When PbGa<sub>2</sub>Br<sub>4</sub> (lead gallium bromide) (Cmmm, No. 65) is calculated with r²SCAN+SOC, the hole-band spin splitting is 0.00 meV, the coefficient α of the SOC-induced valence-band spin splitting is 0.00 eV Å, the spin splitting of the conduction band is 0.00 meV and the spin-splitting coefficient α for conduction electrons is 0.00 eV Å.

When KYMgBr<sub>6</sub> (potassium yttrium magnesium bromide) (P-31c, No. 163) is calculated with r²SCAN+SOC, the hole-band spin splitting is 0.00 meV, the coefficient α of the SOC-induced valence-band spin splitting is 0.00 eV Å, the spin splitting of the conduction band is 0.00 meV and the spin-splitting coefficient α for conduction electrons is 0.00 eV Å.